DFT results

1. TlGeP in P3m1: PET-OMat-S (machine-learned potential) B0 46 GPa
2. HfAl5N6 in C2/m, monoclinic: PET-OMat-S (machine-learned potential) lowest optical-branch frequency at the BZ center (negative for an imaginary mode) 172.6 cm-1
3. TaAlPb2O6 in P4/mmm, tetragonal, P4/mmm order with 67% unlike pairs: HSE06 hybrid DFT ρ 9.820 g/cm³, average nearest-neighbour interatomic distance 2.115 angstrom
4. Al6ScCa in P4/mmm, tetragonal, +3% biaxial strain in the (001) plane: BLYP computed energy band gap 0.00 eV
5. La2RhCuB2N2 in P-4m2: DFT (PBEsol) formation energy per atom -1.01 eV atom⁻¹
6. CaPd3Si2 in P6/mmm: SevenNet-l3i5 (machine-learned potential) atomic volume 17.3 Å³ per atom
7. HfGeSi4N8 in Pm, monoclinic: GFN1-xTB (tight binding) mh* (harmonic average over directions) 2.817 m_e, GH 31.63 GPa, aggregate Young's modulus Y (VRH) 88.86 GPa, Poisson's ratio (Voigt–Reuss–Hill average) 0.405, longitudinal acoustic velocity (polycrystalline average) 6.561 km s⁻¹
8. NiFe6Mn in Pmm2, orthorhombic: MEAM (force field) atomic volume 11.8 Å³ per atom
9. Sn3Pd8 in C2/m, monoclinic, +3% uniaxial strain along [100]: HSE06 hybrid DFT E_strained − E_unstrained 1.368 meV/atom, uniaxial stress (+ tensile, − compressive) 1.129 GPa
10. AgLaSeSO8 in P3m1, trigonal: SCAN (remark: doubtful: it includes the strain energy of another functional's geometry) formation energy per atom -1.69 eV atom⁻¹
11. ordered Cs0.5Na0.5Br in P4/nmm, tetragonal, +0.75% biaxial strain in the (001) plane: mTASK electron band mass 0.43 m_e
12. X2-Y2SiO5, +1% biaxial strain in the (001) plane: r2SCAN meta-GGA maximum distance from Y to its first-shell neighbors 2.611 angstrom, out-of-plane strain ε⊥ for the (001) orientation -0.598 %
13. Cd2Zr in I41/amd, tetragonal: DFT (PBEsol) density of states within about 0.4 eV of the Fermi energy 0.870 states/eV per atom
14. Sn4MgSe5 in R-3m, rhombohedral: PET-OMat-S (machine-learned potential) atomic volume 26.5 Å³ per atom
15. Al3Co2Fe in I4/mmm, tetragonal: PBEsol+DMFT largest persistent d-electron local moment in the paramagnet 0.292 Bohr magnetons, largest unscreened (instantaneous) d-shell local moment 1.616 Bohr magnetons, mass enhancement m*/m 1.405
16. GaZn3Pd4Ba2 in P-4m2, tetragonal: DFT (PBEsol) density of states within about 0.2 eV of the Fermi energy 0.497 states/eV per atom